Simulation summary

(101)-oriented tetragonal Sc5MnCu4 surface (space group #123), d_slab = 12.5 Å / HSE06 / magnetic moment per atom: 0.31 μB per atom
(110)-oriented half-Heusler ErPtSb surface, d_slab = 4.6 Å / PBEsol / magnetic moment per atom: 0.87 μB per atom
BaMnAs2O8 (space group C2/m), (100) surface, 8.1 Å film / MGGAC (remark: not the ground state) / magnetic moment per atom: 0.25 μB per atom
(110)-oriented triclinic CuWO4 surface, d_slab = 6.9 Å / HSE06 (remark: not the ground state) / magnetic moment per atom: 0.17 μB per atom
(100)-oriented monoclinic FeCo4Ni8 surface (space group #12), d_slab = 3.9 Å / HSE06 / magnetic moment per atom: 1.39 μB per atom
(001)-oriented monoclinic Ir2Co5 surface (space group #12), d_slab = 11.2 Å / r2SCAN (remark: doubtful: two programs disagree under PBEsol) / magnetic moment per atom: 1.72 μB per atom
(100)-oriented monoclinic TlCuBiCl6 surface (space group #5), d_slab = 3.5 Å / GAM / magnetic moment per atom: 0.11 μB per atom
(10-10)-oriented trigonal La2Fe3 surface (space group #164), d_slab = 3.5 Å / HSE06 / magnetic moment per atom: 1.12 μB per atom
(10-10)-oriented C14 HfFe2 surface (space group #194), d_slab = 4.2 Å / PBEsol / magnetic moment per atom: 1.18 μB per atom
(10-11)-oriented rhombohedral Ir4Co surface (space group #166), d_slab = 9.3 Å / PBEsol / magnetic moment per atom: 0.32 μB per atom
tetragonal PdFeOTe (space group #129) / HSE06 / magnetic moment per atom: 1.06 μB per atom
(100)-oriented tetragonal Na3CrO4 surface (space group #121), d_slab = 12.5 Å / GAM / magnetic moment per atom: 0.12 μB per atom
Co2P2O7 (space group C2/m), (110) surface, 5.0 Å film / r2SCAN / magnetic moment per atom: 0.55 μB per atom
rocksalt NdN / LDA / magnetic moment per atom: 1.47 μB per atom [observed: saturation moment per atom = 1.55 μB (NaCl type, 0 K)]
(010)-oriented orthorhombic TiVO4 surface (space group #44), d_slab = 7.5 Å / r2SCAN / magnetic moment per atom: 0.17 μB per atom
Co2PtNi2, thin (001)-oriented layer, ~8 Å slab cut parallel to {110} of the tetragonal parent structure, with Mn occupying the outermost Co sites / HISS / magnetic moment per atom: 1.79 μB per atom